Computed values

Calculations on the reaction Ru(acac)3(g) + 8 O3(g) → Ru(s) + 15 CO2(g) + 21/2 H2(g) (acac: acetylacetonate) with r2SCAN+rVV10//rev-vdW-DF2 (remark: this method missed its lab check, putting depositions too far uphill) yield an electronic reaction energy of -58.11 eV, a reaction free energy with each gas at 1 bar (200 °C) of -69.84 eV, a reaction free energy with each gas at 1 bar (300 °C) of -71.92 eV and a reaction free energy with each gas at 1 bar (400 °C) of -74.02 eV.